Relaxed structures from a DFT study of interstitial C near the interface of nitrided SiO2 on the polar faces of 4H-SiC

They can include metastable forms and reference structures, such as a clean host or a free molecule. Learned potentials proposed many of the starting structures, and made any amorphous part.

A periodic cell (C84H3N13O62Si122, charge +1, net moment 1 μB), relaxed in r2SCAN:
284
Lattice="11.0972 0 0 -0.4268 11.089 0 -0.4669 -0.38 26.8402" pbc="T T T"
C 7.993 0.708 0.553
C 3.306 7.302 0.739
C 0.219 7.963 0.733
C 2.033 2.064 0.751
C 10.14 2.946 0.809
C 6.366 6.528 0.779
N 5.011 1.385 0.936
C 1.221 5.069 0.878
N 8.386 8.795 0.905
N 5.413 9.572 0.878
N 10.551 10.979 0.913
N 7.104 3.617 0.974
N 4.198 4.292 0.986
N 9.264 5.84 1.019
N 2.455 10.257 0.959
Si 9.736 1.143 1.323
Si 5.046 7.863 1.313
Si 10.053 9.302 1.324
Si 7.112 10.015 1.269
Si 1.582 0.329 1.387
Si 6.687 1.911 1.361
Si 3.767 2.595 1.385
Si 0.77 3.342 1.446
Si 8.785 4.147 1.441
Si 5.851 4.785 1.444
Si 2.952 5.522 1.447
Si 8.064 7.09 1.435
Si 2.004 8.562 1.364
Si 4.146 10.766 1.378
Si -0.147 6.26 1.497
C 9.688 1.143 3.224
C 5.005 7.782 3.219
C 10.131 9.251 3.231
C 7.134 10.038 3.197
C 1.582 0.385 3.268
C 6.716 1.866 3.25
C 3.72 2.6 3.275
C 0.75 3.343 3.308
C 8.837 4.098 3.306
C 5.863 4.838 3.309
C 2.888 5.572 3.309
C -0.113 6.296 3.34
C 7.991 7.068 3.301
C 1.999 8.507 3.252
C 4.148 10.742 3.262
Si 6.282 0.15 3.888
Si 3.292 0.877 3.904
Si 0.303 1.613 3.897
Si 8.411 2.362 3.897
Si 5.433 3.099 3.909
Si 2.458 3.837 3.926
Si 10.551 4.569 3.937
Si 7.563 5.338 3.932
Si 4.59 6.071 3.917
Si 1.598 6.795 3.925
Si 9.698 7.55 3.925
Si 6.708 8.308 3.877
Si 3.718 9.016 3.879
Si 0.726 9.748 3.892
Si 8.841 10.498 3.86
C 6.278 0.147 5.788
C 3.291 0.88 5.796
C 0.3 1.615 5.787
C 8.413 2.36 5.79
C 5.435 3.102 5.796
C 2.449 3.842 5.807
C 10.55 4.577 5.813
C 7.56 5.333 5.81
C 4.583 6.071 5.801
C 1.59 6.799 5.81
C 9.691 7.547 5.806
C 6.698 8.293 5.781
C 3.714 9.013 5.783
C 0.728 9.745 5.786
C 8.837 10.49 5.764
Si 1.582 0.38 6.404
Si 9.69 1.119 6.401
Si 6.708 1.868 6.421
Si 3.729 2.607 6.415
Si 0.736 3.342 6.414
Si 8.834 4.092 6.412
Si 5.855 4.832 6.425
Si 2.878 5.571 6.419
Si -0.127 6.313 6.416
Si 7.98 7.06 6.423
Si 4.997 7.793 6.422
Si 2.01 8.523 6.427
Si 10.118 9.269 6.418
Si 7.13 10.009 6.413
Si 4.144 10.738 6.417
C 1.581 0.375 8.285
C 9.687 1.114 8.282
C 6.705 1.871 8.312
C 3.73 2.609 8.293
C 0.733 3.344 8.295
C 8.825 4.097 8.284
C 5.847 4.83 8.312
C 2.876 5.571 8.296
C -0.136 6.318 8.291
C 7.978 7.056 8.315
C 4.991 7.788 8.313
C 2.004 8.523 8.324
C 10.115 9.273 8.311
C 7.125 10.006 8.308
C 4.139 10.737 8.315
Si -0.12 -0.094 8.939
Si 7.984 0.639 8.94
Si 4.996 1.376 8.941
Si 2.032 2.087 8.891
Si 10.089 2.847 8.872
Si 7.129 3.601 8.937
Si 4.141 4.332 8.94
Si 1.16 5.102 8.886
Si 9.261 5.813 8.928
Si 6.269 6.556 8.941
Si 0.288 8.034 8.947
Si 8.408 8.784 8.941
Si 5.418 9.506 8.948
Si 3.286 7.29 8.951
Si 2.428 10.249 8.952
C 10.077 2.846 10.725
C 1.156 5.113 10.746
C 7.983 0.644 10.841
C 4.989 1.376 10.838
C 2.037 2.076 10.756
C 7.131 3.606 10.835
C 4.139 4.331 10.842
C 9.258 5.81 10.828
C 6.267 6.553 10.838
C 8.408 8.791 10.838
C -0.116 -0.086 10.85
C 3.273 7.283 10.857
C 0.271 8.031 10.855
C 5.409 9.496 10.852
C 2.42 10.246 10.864
Si 0.724 3.343 11.152
Si 9.702 1.155 11.448
Si 6.694 1.883 11.448
Si 8.856 4.076 11.442
Si 7.98 7.059 11.43
Si 1.583 0.403 11.508
Si 3.698 2.607 11.461
Si 5.849 4.828 11.464
Si 2.842 5.545 11.462
Si -0.136 6.285 11.462
Si 4.98 7.761 11.486
Si 1.978 8.516 11.466
Si 10.11 9.292 11.476
Si 7.114 10.012 11.462
Si 4.136 10.74 11.464
C 0.722 3.336 12.878
C 6.676 1.895 13.322
C 7.984 7.068 13.298
C 9.718 1.183 13.354
C 3.677 2.617 13.376
C 8.885 4.07 13.377
C 5.872 4.835 13.373
C 2.82 5.509 13.388
C -0.146 6.263 13.405
C 4.959 7.731 13.412
C 1.959 8.511 13.351
C 10.099 9.32 13.398
C 7.104 10.022 13.356
C 4.13 10.726 13.36
C 1.581 0.419 13.524
Si 0.352 1.852 13.911
Si 8.396 2.372 13.941
Si 2.208 3.748 13.879
Si -0.385 4.396 13.897
Si 7.609 5.34 13.894
Si 9.663 7.589 13.941
Si 3.681 8.996 13.911
Si 6.249 0.172 13.958
Si 3.326 0.896 14.023
Si 5.408 3.135 13.992
Si 4.533 5.971 14.043
Si 1.56 6.751 13.957
Si 6.686 8.276 13.971
Si 8.796 10.566 13.966
Si 0.696 9.743 14.082
C 0.752 3.327 15.198
O 7.751 5.499 15.526
H 6.699 8.263 15.454
O 3.478 8.935 15.539
O 8.384 2.202 15.584
O 8.559 10.741 15.613
N 6.297 0.419 15.708
O 3.636 0.974 15.651
O 4.507 5.68 15.69
N 1.595 6.788 15.719
N 9.476 7.765 15.679
N 5.363 3.115 15.759
N 0.708 9.367 15.859
Si 7.92 0.763 16.209
Si 2.128 8.393 16.233
Si 5.055 1.477 16.309
H 0.749 3.285 16.29
O 10.219 5.364 16.407
Si 8.86 6.308 16.359
Si 4.97 4.5 16.732
Si -0.635 8.697 16.737
Si 0.532 6.076 16.821
O 6.062 5.181 17.742
O -0.037 7.421 17.733
O 7.918 0.872 17.791
O 3.87 3.926 17.83
O 8.23 6.697 17.766
O 2.557 8.293 17.764
O 4.909 1.539 17.932
O 9.829 9.54 17.946
O 1.07 5.433 18.202
Si 6.846 6.345 18.529
O 5.97 7.701 18.672
Si 3.955 2.588 18.756
O 0.219 0.62 18.885
O 2.487 1.928 18.932
Si 7.586 0.375 19.28
Si 0.482 6.487 19.339
Si 2.446 8.796 19.275
O 2 10.342 19.272
O 5.96 10.359 19.31
Si 9.982 10.422 19.29
Si 1.702 0.684 19.549
Si 5.503 8.847 19.722
O 8.515 10.764 19.78
O 1.376 7.721 19.931
O 3.902 8.729 19.947
O 7.405 5.837 19.954
O 10.151 6.128 20.022
O 7.386 1.717 20.153
O 4.514 2.833 20.25
O 1.508 5.274 20.477
O -0.401 9.77 20.628
Si 8.786 5.509 20.728
O 8.883 3.888 20.858
O 6.175 8.48 21.134
O 1.48 0.784 21.166
Si 7.856 2.715 21.348
C 1.759 5.265 21.633
Si 5.047 2.674 21.768
O 6.485 3.428 21.872
Si 0.208 10.659 21.873
O 7.583 10.457 22.14
O 5.393 1.143 22.185
O 8.643 6.173 22.187
O 8.589 1.866 22.52
Si 6.59 9.24 22.485
O 10.513 0.124 22.755
O 3.908 3.214 22.794
O 1.224 9.881 22.87
Si 8.947 0.356 23.002
O 5.303 9.847 23.244
Si 1.374 5.789 23.373
O 7.347 8.184 23.396
Si 5.264 0.272 23.546
Si 7.771 6.644 23.457
O 2.398 7 23.538
O 6.461 5.711 23.657
O 3.694 0.254 23.838
O -0.099 6.16 23.819
O 1.865 4.444 24.078
Si 3.274 3.646 24.222
Si 2.042 10.375 24.194
O 8.603 0.001 24.559
O 4.676 7.313 24.712
O 6.133 0.887 24.789
O 8.641 6.603 24.797
O 4.364 4.63 24.886
Si 5.405 5.864 24.864
Si 3.104 7.597 24.871
O 2.681 9.126 24.979
O 1.499 0.129 25.16
O 0.007 2.217 25.227
O 2.774 2.433 25.157
Si 10.085 6.069 25.175
O 8.301 2.35 25.348
Si 7.602 0.863 25.523
O 9.935 4.48 25.47
Si 1.456 1.648 25.731
Si 9.754 2.911 25.837
O 2.587 6.746 26.149
O 6.237 5.92 26.234
O -0.288 7.155 26.164
H 0.797 4.692 26.627

A periodic cell (C84H3N13O62Si122, charge +1, net moment 1 μB), relaxed in r2SCAN:
284
Lattice="11.0972 0 0 -0.4268 11.089 0 -0.4669 -0.38 26.8402" pbc="T T T"
C 7.995 0.687 0.558
C 2.036 2.051 0.75
C 3.299 7.286 0.736
C 10.139 2.922 0.822
C 6.365 6.511 0.774
C 0.207 7.961 0.786
N 5.013 1.37 0.938
C 1.217 5.058 0.887
N 8.388 8.782 0.916
N 5.414 9.557 0.88
N 10.551 10.964 0.925
N 7.107 3.602 0.977
N 4.2 4.279 0.987
N 9.27 5.832 1.024
N 2.456 10.242 0.961
Si 9.735 1.123 1.335
Si 5.044 7.847 1.308
Si 7.112 9.999 1.276
Si 1.583 0.315 1.391
Si 6.69 1.895 1.363
Si 3.769 2.581 1.387
Si 8.787 4.131 1.446
Si 5.853 4.77 1.447
Si 2.952 5.507 1.45
Si 8.063 7.078 1.438
Si 2.002 8.55 1.375
Si 10.049 9.294 1.357
Si 4.147 10.752 1.381
Si 0.77 3.326 1.451
Si -0.146 6.25 1.526
C 9.688 1.127 3.233
C 5.005 7.766 3.217
C 7.135 10.024 3.203
C 1.585 0.371 3.272
C 6.718 1.851 3.252
C 3.721 2.586 3.276
C 0.752 3.328 3.312
C 8.839 4.084 3.311
C 5.865 4.823 3.311
C 2.889 5.557 3.312
C 7.991 7.053 3.303
C 2.001 8.493 3.26
C 10.127 9.241 3.252
C 4.149 10.727 3.264
C -0.113 6.278 3.36
Si 6.283 0.136 3.892
Si 3.295 0.863 3.908
Si 0.305 1.598 3.903
Si 8.412 2.348 3.902
Si 5.435 3.084 3.911
Si 2.461 3.822 3.93
Si 10.553 4.551 3.947
Si 7.564 5.323 3.936
Si 4.592 6.056 3.919
Si 1.601 6.78 3.933
Si 9.696 7.535 3.936
Si 6.708 8.293 3.88
Si 3.72 9.001 3.883
Si 0.728 9.735 3.901
Si 8.839 10.485 3.874
C 6.281 0.133 5.791
C 3.295 0.865 5.798
C 0.304 1.6 5.791
C 8.416 2.345 5.793
C 5.438 3.087 5.797
C 2.452 3.826 5.809
C 10.553 4.56 5.819
C 7.564 5.318 5.813
C 4.587 6.056 5.803
C 1.594 6.784 5.816
C 9.693 7.532 5.813
C 6.701 8.278 5.783
C 3.718 8.998 5.786
C 0.732 9.73 5.792
C 8.838 10.476 5.774
Si 1.586 0.365 6.409
Si 9.693 1.105 6.406
Si 6.712 1.854 6.424
Si 3.733 2.592 6.417
Si 0.74 3.326 6.419
Si 8.837 4.076 6.417
Si 5.858 4.817 6.427
Si 2.882 5.556 6.423
Si -0.123 6.297 6.421
Si 7.983 7.044 6.428
Si 5 7.778 6.424
Si 2.014 8.508 6.432
Si 10.12 9.255 6.424
Si 7.131 9.994 6.418
Si 4.147 10.723 6.42
C 1.586 0.36 8.287
C 9.692 1.1 8.285
C 6.71 1.856 8.313
C 3.736 2.594 8.293
C 0.739 3.328 8.298
C 8.83 4.081 8.287
C 5.852 4.814 8.313
C 2.882 5.555 8.298
C -0.131 6.303 8.294
C 7.983 7.04 8.317
C 4.997 7.772 8.314
C 2.009 8.508 8.326
C 10.121 9.257 8.315
C 7.129 9.99 8.31
C 4.144 10.722 8.316
Si -0.114 -0.109 8.942
Si 7.989 0.624 8.942
Si 5.002 1.36 8.942
Si 2.038 2.072 8.893
Si 10.095 2.832 8.875
Si 7.134 3.586 8.939
Si 4.148 4.317 8.941
Si 1.166 5.087 8.888
Si 9.267 5.798 8.931
Si 6.274 6.54 8.943
Si 0.293 8.018 8.949
Si 8.414 8.768 8.944
Si 3.292 7.274 8.952
Si 5.424 9.49 8.95
Si 2.434 10.234 8.954
C 10.085 2.831 10.726
C 1.164 5.098 10.747
C 7.99 0.628 10.842
C 4.997 1.361 10.838
C 2.045 2.06 10.757
C 7.139 3.591 10.835
C 4.147 4.315 10.842
C 9.266 5.795 10.83
C 6.275 6.537 10.838
C 8.415 8.775 10.839
C -0.108 -0.101 10.851
C 3.281 7.266 10.856
C 0.279 8.015 10.855
C 5.417 9.48 10.852
C 2.427 10.231 10.863
Si 0.732 3.327 11.153
Si 9.71 1.139 11.448
Si 6.702 1.867 11.448
Si 8.864 4.061 11.443
Si 7.988 7.043 11.431
Si 1.59 0.387 11.508
Si 3.706 2.591 11.461
Si 5.857 4.812 11.465
Si 2.851 5.529 11.462
Si -0.128 6.27 11.464
Si 4.988 7.744 11.485
Si 1.986 8.5 11.464
Si 10.118 9.276 11.477
Si 7.122 9.996 11.463
Si 4.144 10.724 11.462
C 0.731 3.32 12.879
C 6.685 1.88 13.32
C 7.993 7.052 13.298
C 1.97 8.495 13.346
C 9.727 1.167 13.354
C 3.687 2.601 13.374
C 8.895 4.054 13.376
C 5.883 4.819 13.373
C 2.831 5.492 13.385
C -0.135 6.247 13.405
C 4.97 7.714 13.407
C 10.108 9.304 13.396
C 7.113 10.005 13.355
C 4.14 10.711 13.355
C 1.589 0.403 13.519
Si 0.361 1.836 13.91
Si 8.405 2.357 13.939
Si 2.218 3.732 13.878
Si -0.375 4.38 13.898
Si 7.621 5.324 13.896
Si 9.673 7.573 13.942
Si 3.693 8.98 13.902
Si 6.258 0.156 13.956
Si 3.334 0.88 14.018
Si 5.418 3.119 13.991
Si 4.544 5.955 14.041
Si 1.572 6.735 13.955
Si 6.695 8.259 13.971
Si 8.805 10.549 13.965
Si 0.708 9.726 14.077
C 0.763 3.31 15.198
O 7.771 5.48 15.526
H 6.705 8.247 15.454
O 3.495 8.921 15.529
O 3.642 0.957 15.645
O 8.392 2.188 15.581
O 8.567 10.726 15.611
N 6.305 0.403 15.705
O 4.521 5.666 15.688
N 1.618 6.769 15.714
N 9.488 7.748 15.677
N 5.371 3.099 15.757
N 0.725 9.35 15.847
Si 7.928 0.75 16.204
Si 2.147 8.378 16.224
Si 5.06 1.46 16.303
H 0.76 3.268 16.29
O 10.238 5.348 16.41
Si 8.877 6.291 16.363
Si 4.986 4.487 16.73
Si -0.611 8.673 16.729
Si 0.559 6.051 16.82
O 6.078 5.168 17.738
O -0.003 7.403 17.71
O 7.931 0.865 17.785
O 3.889 3.916 17.83
O 8.233 6.689 17.762
O 2.587 8.305 17.752
O 4.903 1.515 17.923
O 9.862 9.525 17.936
O 1.11 5.409 18.199
Si 6.853 6.336 18.528
Si 3.968 2.576 18.75
O 5.969 7.69 18.663
O 0.222 0.622 18.877
O 2.484 1.958 18.938
O 2.03 10.379 19.247
Si 7.604 0.357 19.27
Si 0.516 6.471 19.337
Si 2.462 8.829 19.254
O 5.97 10.352 19.296
Si 9.999 10.41 19.276
Si 1.704 0.701 19.541
Si 5.51 8.841 19.709
O 8.525 10.728 19.763
O 10.114 6.143 19.933
O 1.356 7.791 19.898
O 3.91 8.743 19.943
O 7.399 5.834 19.962
O 7.42 1.696 20.15
O 4.558 2.792 20.236
O -0.385 9.771 20.619
Si 8.802 5.505 20.701
O 8.907 3.879 20.826
C 1.519 5.579 20.755
O 6.188 8.476 21.119
O 1.482 0.791 21.159
Si 7.899 2.701 21.335
Si 5.1 2.623 21.747
O 0.94 5.557 21.83
O 6.523 3.395 21.868
Si 0.22 10.657 21.862
O 7.595 10.452 22.136
O 5.437 1.091 22.17
O 8.678 6.13 22.19
O 8.633 1.857 22.512
Si 6.614 9.222 22.471
O 10.531 0.098 22.764
O 3.964 3.148 22.776
O 1.245 9.876 22.848
Si 8.965 0.343 23.001
O 5.329 9.809 23.254
Si 7.781 6.612 23.441
O 7.388 8.16 23.36
Si 5.288 0.236 23.54
Si 1.32 5.758 23.467
O 2.398 6.921 23.536
O 6.449 5.704 23.636
O 3.718 0.229 23.836
O 1.884 4.344 23.87
O -0.095 6.153 23.995
Si 3.296 3.602 24.17
Si 2.051 10.363 24.179
O 8.615 -0.019 24.557
O 4.668 7.302 24.715
O 6.141 0.856 24.79
O 4.329 4.636 24.847
Si 5.397 5.85 24.847
O 8.597 6.569 24.817
Si 3.093 7.566 24.86
O 2.659 9.091 24.952
O 1.513 0.123 25.146
O 0.008 2.209 25.233
O 2.771 2.439 25.154
Si 10.018 6.048 25.28
O 8.298 2.32 25.356
Si 7.608 0.831 25.526
O 9.894 4.451 25.517
Si 1.46 1.638 25.728
Si 9.745 2.877 25.854
O 2.563 6.727 26.144
O 6.217 5.882 26.227
O -0.353 7.161 26.232
H 0.783 4.684 26.636

A periodic cell (C84H3N13O62Si122, charge +1, net moment 1 μB), relaxed in r2SCAN:
284
Lattice="11.0972 0 0 -0.4268 11.089 0 -0.4669 -0.38 26.8402" pbc="T T T"
C 7.992 0.695 0.552
C 2.031 2.054 0.73
C 3.296 7.286 0.714
C 0.215 7.945 0.71
C 10.135 2.934 0.806
C 6.35 6.512 0.769
N 5.01 1.37 0.931
C 1.219 5.053 0.872
N 8.382 8.779 0.897
N 5.411 9.557 0.874
N 2.454 10.242 0.95
N 10.549 10.965 0.906
N 7.101 3.602 0.976
N 4.199 4.278 0.979
N 9.259 5.821 1.01
Si 9.735 1.128 1.32
Si 5.037 7.848 1.302
Si 10.051 9.285 1.312
Si 7.11 9.999 1.266
Si 1.581 0.316 1.375
Si 6.686 1.896 1.361
Si 3.765 2.581 1.377
Si 0.768 3.327 1.44
Si 8.781 4.13 1.442
Si 5.849 4.769 1.445
Si 2.95 5.507 1.437
Si 8.057 7.072 1.42
Si 2.001 8.546 1.351
Si 4.145 10.751 1.373
Si -0.151 6.244 1.485
C 9.689 1.126 3.222
C 5.001 7.765 3.212
C 1.998 8.49 3.242
C 10.131 9.232 3.222
C 7.135 10.021 3.194
C 1.584 0.37 3.261
C 6.716 1.849 3.251
C 3.719 2.583 3.269
C 0.751 3.327 3.303
C 8.837 4.081 3.307
C 5.862 4.821 3.309
C 2.888 5.556 3.302
C -0.113 6.279 3.33
C 7.987 7.049 3.29
C 4.148 10.725 3.259
Si 6.282 0.132 3.887
Si 3.293 0.861 3.902
Si 0.305 1.596 3.895
Si 8.412 2.345 3.898
Si 5.433 3.081 3.908
Si 2.459 3.821 3.923
Si 10.552 4.553 3.934
Si 7.562 5.32 3.931
Si 4.589 6.054 3.915
Si 1.597 6.778 3.919
Si 9.696 7.531 3.918
Si 6.707 8.29 3.872
Si 3.716 8.999 3.876
Si 0.727 9.731 3.886
Si 8.842 10.48 3.856
C 6.281 0.128 5.789
C 3.295 0.863 5.795
C 0.305 1.597 5.786
C 8.418 2.341 5.791
C 5.438 3.083 5.796
C 2.453 3.824 5.805
C 10.554 4.559 5.811
C 7.563 5.315 5.811
C 4.586 6.053 5.801
C 1.593 6.781 5.808
C 9.694 7.528 5.803
C 6.701 8.273 5.779
C 3.717 8.994 5.782
C 0.732 9.726 5.782
C 8.841 10.471 5.763
Si 1.586 0.36 6.406
Si 9.695 1.1 6.402
Si 6.713 1.849 6.422
Si 3.733 2.589 6.417
Si 0.741 3.324 6.415
Si 8.838 4.074 6.414
Si 5.858 4.814 6.427
Si 2.881 5.553 6.421
Si -0.122 6.294 6.418
Si 7.984 7.04 6.425
Si 5 7.774 6.423
Si 2.013 8.504 6.428
Si 10.122 9.249 6.418
Si 7.134 9.989 6.413
Si 4.147 10.719 6.419
C 1.589 0.354 8.288
C 9.695 1.093 8.284
C 6.712 1.851 8.314
C 3.737 2.591 8.297
C 0.741 3.324 8.298
C 8.833 4.077 8.287
C 5.854 4.81 8.316
C 2.883 5.552 8.301
C -0.128 6.298 8.296
C 7.986 7.035 8.319
C 4.998 7.768 8.317
C 2.011 8.502 8.328
C 10.123 9.25 8.315
C 7.133 9.984 8.31
C 4.145 10.716 8.318
Si -0.112 -0.117 8.943
Si 7.992 0.618 8.942
Si 5.003 1.355 8.944
Si 2.039 2.066 8.895
Si 10.098 2.826 8.875
Si 7.136 3.581 8.941
Si 4.149 4.314 8.948
Si 1.168 5.083 8.894
Si 9.271 5.794 8.936
Si 6.278 6.536 8.948
Si 8.417 8.762 8.947
Si 3.293 7.269 8.959
Si 0.296 8.012 8.956
Si 5.426 9.485 8.952
Si 2.435 10.226 8.959
C 10.09 2.823 10.727
C 7.994 0.622 10.843
C 4.998 1.354 10.843
C 2.048 2.053 10.76
C 7.143 3.585 10.838
C 1.168 5.092 10.757
C 9.273 5.789 10.84
C 6.28 6.533 10.847
C 8.42 8.768 10.847
C -0.105 -0.11 10.856
C 4.15 4.313 10.857
C 3.284 7.261 10.869
C 0.284 8.007 10.869
C 5.42 9.474 10.857
C 2.43 10.22 10.875
Si 0.736 3.32 11.16
Si 9.713 1.131 11.45
Si 8.869 4.053 11.445
Si 7.995 7.037 11.445
Si 1.594 0.38 11.514
Si 6.705 1.861 11.451
Si 3.709 2.586 11.468
Si 5.866 4.808 11.476
Si 2.851 5.526 11.482
Si -0.12 6.263 11.483
Si 4.992 7.741 11.495
Si 1.989 8.489 11.488
Si 10.122 9.268 11.49
Si 7.125 9.989 11.468
Si 4.147 10.716 11.471
C 0.738 3.311 12.886
C 6.689 1.872 13.324
C 8.003 7.045 13.318
C 9.731 1.158 13.355
C 3.692 2.595 13.382
C 8.903 4.042 13.374
C 5.898 4.817 13.391
C 2.832 5.488 13.418
C -0.127 6.238 13.439
C 4.975 7.711 13.421
C 1.972 8.48 13.381
C 10.114 9.294 13.415
C 7.117 9.998 13.361
C 4.143 10.702 13.368
C 1.594 0.396 13.527
Si 0.364 1.825 13.916
Si 8.411 2.348 13.939
Si 2.221 3.721 13.893
Si -0.369 4.367 13.906
Si 7.646 5.314 13.918
Si 3.696 8.972 13.93
Si 6.262 0.15 13.963
Si 3.339 0.874 14.026
Si 5.425 3.114 13.995
Si 1.574 6.72 14.027
Si 9.683 7.563 13.97
Si 6.702 8.253 13.983
Si 8.809 10.542 13.97
Si 4.553 5.952 14.051
Si 0.714 9.722 14.098
C 0.754 3.293 15.206
O 7.868 5.444 15.547
H 6.717 8.242 15.466
O 8.398 2.184 15.582
O 3.504 8.916 15.562
O 8.568 10.722 15.615
N 6.31 0.402 15.713
O 3.647 0.956 15.653
O 4.538 5.675 15.698
N 9.527 7.725 15.709
N 5.378 3.098 15.762
N 1.626 6.769 15.811
N 0.734 9.363 15.874
Si 7.933 0.748 16.209
Si 5.065 1.46 16.309
H 0.744 3.256 16.297
Si 2.154 8.397 16.275
Si 8.942 6.268 16.415
O 10.313 5.356 16.585
Si 4.999 4.49 16.73
Si -0.609 8.695 16.758
Si 0.601 6.114 17.006
O 6.097 5.175 17.729
O 7.941 0.869 17.79
O 3.9 3.931 17.832
O 8.255 6.689 17.788
O 0.006 7.491 17.809
O 2.578 8.352 17.813
O 4.911 1.521 17.928
O 9.813 9.576 17.923
O 1.138 5.533 18.442
Si 6.862 6.34 18.528
O 5.992 7.701 18.671
O 0.27 0.628 18.843
Si 3.99 2.594 18.756
O 2.505 1.988 18.96
Si 7.628 0.391 19.288
Si 2.503 8.869 19.321
O 2.084 10.419 19.329
O 6.02 10.36 19.331
Si 10.013 10.45 19.264
Si 1.724 0.735 19.561
Si 0.506 6.573 19.562
Si 5.558 8.848 19.734
O 8.996 -0.271 19.803
O 7.385 5.82 19.964
O 1.427 7.834 20.037
O 3.96 8.761 19.979
O 7.428 1.741 20.15
O 10.103 6.225 20.082
O 4.609 2.815 20.226
O -0.365 9.79 20.596
Si 8.757 5.53 20.759
O 8.921 3.912 20.878
O 2.195 4.706 20.857
O 6.24 8.458 21.138
O 1.444 0.844 21.167
C 1.416 5.514 21.206
Si 7.911 2.718 21.357
Si 5.114 2.637 21.746
O 6.538 3.406 21.9
Si 0.221 10.675 21.853
O 5.439 1.101 22.161
O 8.59 6.177 22.217
O 7.593 10.447 22.165
O 8.65 1.855 22.514
Si 6.602 9.226 22.501
O 10.53 0.073 22.771
O 3.966 3.15 22.758
O 1.267 9.902 22.82
Si 8.971 0.343 23.014
Si 1.301 5.814 23.18
O 5.293 9.822 23.229
Si 5.281 0.254 23.533
Si 7.727 6.633 23.493
O 2.349 6.979 23.474
O 7.33 8.182 23.451
O 1.835 4.398 23.672
O 6.409 5.708 23.658
O -0.137 6.151 23.753
O 3.716 0.26 23.853
Si 3.217 3.651 24.09
Si 2.05 10.382 24.169
O 8.629 0.008 24.576
O 4.62 7.321 24.678
O 6.147 0.863 24.778
O 4.231 4.68 24.805
Si 5.326 5.864 24.84
O 8.616 6.556 24.819
Si 3.041 7.57 24.827
O 2.629 9.102 24.945
O 1.504 0.137 25.131
O 2.674 2.516 25.093
Si 10.086 6.054 25.144
O -0.036 2.179 25.213
O 8.276 2.358 25.352
Si 7.605 0.857 25.526
O 9.965 4.466 25.452
Si 1.428 1.652 25.705
Si 9.736 2.904 25.833
O 2.55 6.726 26.123
O -0.289 7.14 26.134
O 6.153 5.879 26.215
H 0.792 4.677 26.621
